DFT results

r2SCAN+rVV10 run on M-phase (P21/c) ZrO2 (001) film with 2 layers of metal ions and vacuum on both sides, with 2 H2O taken up on each face per 27 Å² cell (remark: not checked against measurements) finished: average M–OH bond length for surface OH coordinated to 2 cations = 2.20 Å, mean QTAIM charge of surface OH with 2 nearest-neighbour cations = -0.71 e, mean cation–H2O bond distance for 1-fold coordinated H2O at the surface = 2.37 Å, mean net Bader charge of H2O attached to 1 cation at the surface = 0.01 e
transition-state theory on rev-vdW-DF2//r2SCAN+rVV10 (no better than guessing on published processes) run on W(110) (bare) against a-Si3N4 terminated by NH2 at 4.3 per nm² and NH at 4.3 per nm², initial uptake of HfCl4 after the inhibitor (dimethylamino)trimethylsilane (100 Pa; a full layer wherever it stays), precursor at 10 Pa (remark: this method missed its lab check on sticking probabilities; first steps on ideal surfaces, not a film's selectivity; one patch of a glass that a learned potential made; the slab has a lower form; this approach missed its lab check on selectivity; uptake on Si3N4 may be too high; uptake on W(110) is rough) finished: orders of magnitude by which uptake on W(110) is faster than on Si3N4 at 150 °C = -7.6, orders of magnitude by which uptake on W(110) is faster than on Si3N4 at 250 °C = -7.0, orders of magnitude by which uptake on W(110) is faster than on Si3N4 at 350 °C = -7.2